Hf₃SnO₈ (P2) by r²SCAN => density 8.90 g/cm³, energy above competing phases 34 meV/atom, cohesive energy 7.04 eV/atom
Al₂HfO₅(110) (Pbam) by r²SCAN (remark: may be polar) => surface energy 2.1 J/m²
ScTi8O6 (P2/m), (11-3) surface by r²SCAN => surface energy 1.5 J/m²
MgTiTeO6 (P42nm), ion: Ni2+, site: Mg by NEVPT2 => energy of Ni²⁺'s ³T2 band 1.09 eV, energy of Ni²⁺'s ³T1(F) band 1.85 eV, energy of Ni²⁺'s ³T1(P) band 3.45 eV
Ba₂GeSi₃ (Pnma) by r²SCAN => bulk modulus 33 GPa
CuInSiSe₄ (I4̄) by r2SCAN+rVV10 => bulk modulus 42 GPa
Sc₉Mg₃O₂ (P3̄m1) by r²SCAN => density 3.04 g/cm³, energy above competing phases 36 meV/atom, cohesive energy 4.28 eV/atom, states at Fermi level 0.83 per eV per atom
Ba₃(CN₂)₂ (P3̄m1) by r2SCAN+rVV10 => net moment 0.0 μB per atom
PbMo₂O₈ (I4̄) by r2SCAN+U => energy of formation -1.6 eV per atom
Hf₆Ge₅(100) (Ibam) by the study of adsorption in HSE06+D4 (starting from r2SCAN's structures) => adsorption energy of H by HSE06+D4 -1.13 eV
NaB₁₃C₂ (Imma) by the study of doping limits (r2SCAN, against HSE06's band edges) => p-type doping limit above the valence-band top -0.59 eV, n-type doping limit below the conduction-band bottom 0.34 eV
CuGa₂Al₂Sb₃Te₂ (I4̄m2) by r²SCAN => energy of formation -0.3 eV per atom
silver tetrachloropalladate(II) (P4/ncc) by r²SCAN => energy of formation -0.6 eV per atom
AlIrV₂O₈ (C2/m) by r2SCAN+U => density 5.41 g/cm³, energy above competing phases 37 meV/atom
ZnIn₂GeP₄(100) (I4̄2m) by r2SCAN+rVV10 => surface energy 1.0 J/m²
NdPbGe(150) (Cmcm) by r²SCAN => surface energy 0.6 J/m²